Q: What does PBEsol give for WO3 (P-421m) (remark: doubtful)?
A: The direction-averaged hole mass mh (harmonic mean) is 1.676 m₀.

Task: estimate the MS-B86bl result for Au4 Ca5 Tl1 (P4/mmm).
Answer: computed VBM–CBM gap 0.00 eV

Task: estimate the v2-sregTM result for Cd1 Co1 F5 (Immm).
Answer: net magnetization 0.57 μ_B/atom

Task: estimate the LDA result for C6 Co1 Cs2 Li1 N6 (Fm-3m) (remark: doubtful).
Answer: effective mass of electrons 6.36 m₀

Task: estimate the PBEsol result for Cd3 Mg3 Se5 Te1 (P3m1).
Answer: cell volume per atom 28.1 Å3/atom

In experiments on unstrained TiO2 (anatase, I41/amd), the electron mass is 1 m_e (smallest effective mass, slightly oxygen-deficient).
Task: estimate the PBEsol result for TiO2(B) (C2/m) (+2.25% shear strain between [001] and [010]).
Answer: effective mass of electrons 2.00 m₀

Q: What does mBJ give for Ba2UCdO6 (Fm-3m) (remark: doubtful)?
A: The direction-averaged hole mass mh (harmonic mean) is 1.200 m₀.

Q: What does SevenNet-l3i5 (machine-learned potential) give for Ba1 Ca2 Se8 Sr1 (P422)?
A: The bulk modulus K is 38 GPa.

Task: estimate the HISS result for Mg1 Po4 Zn3 (P-43m).
Answer: elastic stiffness constant C44 24.09 GPa, Hill-averaged Poisson ratio 0.308, polycrystalline P-wave velocity 3.116 km s⁻¹, polycrystalline transverse sound velocity 1.642 km s⁻¹ and elastic Debye temperature θD 170.9 K

Q: What does PET-MAD-S 1.6 (machine-learned potential) give for Ag3Ge (Pmmn)?
A: The cell volume per atom is 17.3 Å3/atom.

Task: estimate the HSE06 result for Ti2Pd4Ni2B (I4/mmm).
Answer: D(E) averaged from about 0.2 eV below to about 0.2 eV above EF 0.384 states/eV per atom, spin polarization near EF 87.88 % and maximum atom-resolved spin moment 1.050 μB

Q: What does PET-OMat-S (machine-learned potential) give for Cu1 Ni8 Sb1 Sn2 (P3m1)?
A: The E_f is -0.10 eV per atom.